DFT results

PBEsol on r2SCAN geometries predicts that Sn on Pd's site in amorphous Pd80Si20 (mean over sites) (remark: not checked against measurements; a learned potential made the glass) has a substitutional defect formation energy (bulk Sn and bulk Pd reservoirs) of -0.15 eV. r²SCAN predicts that cleavage on the (100) plane of tin dioxide (P42/mnm) (rutile-type structure, cut between atomic planes 0.53 Å apart, with O outermost on both sides) has a tensile stress across the cleavage plane when rigidly opened by 0.15 Å of 16.3 GPa, a tensile stress across the cleavage plane when rigidly opened by 0.3 Å of 24.6 GPa, a tensile stress across the cleavage plane when rigidly opened by 0.45 Å of 27.3 GPa, a tensile stress across the cleavage plane when rigidly opened by 0.49 Å of 27.5 GPa, a tensile stress across the cleavage plane when rigidly opened by 0.6 Å of 26.8 GPa and a tensile stress across the cleavage plane when rigidly opened by 0.8 Å of 23.3 GPa. r²SCAN gives B substituting for Si complexed with Mg substituting for Si in α-quartz silica (P3221) (charge -1, atom: Mg with 4 O at 1.83 to 2.03 Å, part of the defect) a Mg Bader charge q (ground state) of 1.67 e. r2SCAN+rVV10//rev-vdW-DF2 gives the reaction Ru(dmpd)2* + H* → Ru(dmpd)* + Hdmpd* on Ru(10-11) (Hdmpd: 2,4-dimethyl-1,3-pentadiene, dmpd: 2,4-dimethylpentadienyl) (remark: the same calculation in rev-vdW-DF2 missed its lab check; the path may rise further; a lower path, on which other bonds change too, may exist; only an estimate, as no saddle converged) an activation energy E_a (reference: reactants adsorbed separately) of 0.30 eV. HSE06 on r2SCAN geometries gives a Ga atom (with a share of the trapped electrons; neighbours O at 1.99, 2.05, 2.06 and 2.18 Å; nearest metal Ga at 2.64 Å; 1.58 Å from the defect) at an O vacancy with one H 2.1 Å away (charge -1; as H on metal; the missing O was bonded to 2 Ga and 1 Zn; the metals nearest to the vacant site are Ga at 1.6 Å, Zn at 1.9 Å, Ga at 1.9 Å, Ga at 2.7 Å and Zn at 3.4 Å) in non-crystalline In–Ga–Zn oxide with [In]:[Ga]:[Zn] = 2:1:1 (remark: such values missed their lab check; a learned potential made the glass; it may ionize in a larger cell; metals trap two of the electrons, and in HSE06 such forms are almost never as stable as charge +1) a ⁷¹Ga quadrupole coupling C_Q (eQV_zz/h) of -15.9 MHz and a quadrupolar asymmetry parameter η_Q of 0.50. r2SCAN+rVV10 predicts that the band of the rock of SiH3 bonded to Si (mixed with the motion of the slab's own bonds; 4 modes per cell) at the reacting site after the step Si2H6(g) → SiH3* + SiH3* (at the two atoms of one dimer (bare Si and bare Si)) on (001)-oriented Si0.75Ge0.25 (2×1 surface, H-capped apart from the active site) (2.4 nm² cell) (remark: the product may have lower forms) has a lower end of the band's harmonic frequency range of 512 cm-1 and a harmonic wavenumber of the highest mode in the band of 529 cm-1. DD-PBE0 on HSE06 geometries gives Hf substituting for Al complexed with Mg substituting for Al in theta-alumina (charge +1, spin 1/2, on the Al site with 6 O at a mean 1.93 Å and the Al site with 6 O at a mean 1.93 Å, about C1 symmetry, nucleus: Hf with 6 O at 1.96 to 2.16 Å, part of the defect, 4.69 Å from the atom with the most spin) (remark: HSE06, which gave the structure, may spread the hole too far) a N↑ − N↓ in the atom's Voronoi cell of 0.000 electrons. HSE predicts that Sr substituting for Ga in ordered Ga0.75Al0.25P (P-43m) (an ordered alloy) has a shortest Sr–P bond length, q = 0 of 2.77 Å, a distance of the Sr atom from the lattice site, charge 0 of 0.42 Å, a shortest Sr–P bond length, q = -1 of 2.75 Å and a distance of the Sr atom from the lattice site, charge -1 of 0.12 Å. LDA + Kubo-Greenwood on PBEsol geometries predicts that randomly placed Ti atoms on Al sites in nickel monoaluminide (Pm-3m) (6.1 per 100 lattice sites, or 12% of the Al sites, atoms at rest, averaged over directions) has a residual (zero-temperature) resistivity of 43.2 uOhm cm and a specific residual resistivity of the defects ρ_0/c of 7.0 μΩ cm per % of sites. r2SCAN with semicore states predicts that the 36 In atoms in In-Zn-O in the amorphous phase (In:Zn at. ratio 1:1) (defect-free, quenched sample 6) (remark: such values missed their lab check, which had only other elements; a learned potential made the glass) has an average absolute nuclear quadrupole coupling constant C_Q of ¹¹⁵In across all sites of 224 MHz, a ¹¹⁵In QCC C_Q (mean magnitude over the 15 atoms with an oxygen coordination number of 5) of 261 MHz and a ¹¹⁵In QCC C_Q (mean magnitude over the 19 atoms with an oxygen coordination number of 6) of 179 MHz. r2SCAN on HSE06 geometries gives Si substituting for B complexed with a B monovacancy in boron nitride (F-43m) (charge 0, spin 1, about Cs symmetry, nucleus: B with 4 N at 1.51 to 1.58 Å, 4.1 Å from the atom with the most spin, mean of 2 alike) (remark: the sign means little, as η is near 1) an e²qQ/h for ¹¹B of 0.68 MHz. HSE predicts that interstitial Ag in HfZrO4 (Cmmm) has a shortest Ag–O bond length, q = +3 of 1.94 Å, a shortest Ag–O bond length, q = +2 of 2.02 Å, a shortest Ag–O bond length, q = +1 of 2.17 Å and a shortest Ag–O bond length, q = -1 of 2.23 Å.